First-principles data

PBEsol+DMFT predicts that W₂MoVTe₈ (space group P3m1) has a largest persistent d-electron local moment in the paramagnet of 0.772 Bohr magnetons and a largest instantaneous d-shell moment m_inst of 2.009 Bohr magnetons. DFT-r2SCAN gives RbMgIrCl₆ (space group P312) a theoretical largest energy gap near the Fermi level of 2.606 eV and a theoretical HOMO-LUMO energy gap ΔEHL of 2.606 eV. DFT-PBEsol predicts that Cu incorporated on the Ni sublattice (CuNi) in NiIn₂Te₄ (space group I-4) (substituted fraction x = 1/5) (remark: doubtful: the cells may be in different spin or electronic states, so their differences needn't come from the stated change) has a substitutional energy of -0.20 eV. r2SCAN+D3(BJ) predicts that the (001) face of NaSO₄ (space group P-1) (t_film = 5.8 Å) has a VBM depth below vacuum of 7.68 eV. DFT (LDA) gives a neutral native Hf interstitial (Hfᵢ) in Y₂HfPt₃Si₄ (space group P-4m2) (30-atom simulation cell, with respect to the elemental phases) (remark: doubtful: it includes the strain energy of another functional's geometry) a formation enthalpy of 2.03 eV. DFT-r2SCAN gives TiSi (space group Cmcm) a density of states within about 0.4 eV of the Fermi energy of 0.435 states/eV per atom. DFT-r2SCAN gives a thin (110)-oriented layer of Y₅PdTe₄ (film thickness ~13 Å, plane indexed on the ordered lattice, S replacing the outermost Te atoms) a work function Φ of 2.90 eV. r2SCAN+SOC gives a neutral missing Sb atom (VSb) (site 1 of 2) in ScSb (space group P6₃/mmc) (supercell size: 32 atoms) a density of states within about 0.4 eV of the Fermi energy of 0.350 states/eV per atom. DFT-PBEsol gives Pd incorporated on the Au sublattice (PdAu) (4-fold site) in BaAu₂GaSi (space group Cmme) (substituted fraction x = 1/12) a substitutional energy of -0.45 eV. DFT-r2SCAN predicts that Zr incorporated on the Sr sublattice (ZrSr) in SrCr₂P₂ (space group I4/mmm) (substituted fraction x = 1/5) has a substitutional energy of 2.21 eV. DFT-HSE06 predicts that Sc₃HfN₄ (space group Cmmm) has a density of states within about 0.4 eV of the Fermi energy of 0.131 states/eV per atom. DFT-PBEsol gives Au incorporated on the In sublattice (AuIn) (4-fold site) in MgLa₂Zn₄In₃ (space group C222) (substituted fraction x = 1/9) a density of states within about 0.4 eV of the Fermi energy of 0.470 states/eV per atom. LDA (VWN) predicts that a thin (010)-oriented layer of W₂Ga₂Al₇ (film thickness ~12 Å, plane indexed on the ordered lattice, In replacing the outermost Ga atoms) has a density of states within about 0.2 eV of the Fermi energy of 0.473 states/eV per atom. HSEsol gives the (100) face of ZrNbSb (space group Pnma) (t_film = 11.0 Å) (remark: doubtful: it includes the strain energy of another functional's geometry) a specific surface energy of 2.43 J m-2. DFT-PBEsol predicts that the (100) face of FeRhNi₂ (space group I4/mmm) (t_film = 7.1 Å) has a mean nearest-neighbor separation of 2.452 Å, a film thickness (nucleus to nucleus) of 5.348 Å and a minimum distance between any two atoms of 2.436 Å. DFT-r2SCAN gives the (110) face of Sc₃Au₂Cu (space group P4/mmm) (t_film = 9.4 Å) a mean nearest-neighbor separation of 2.742 Å, a film thickness (nucleus to nucleus) of 7.284 Å and a minimum distance between any two atoms of 2.633 Å.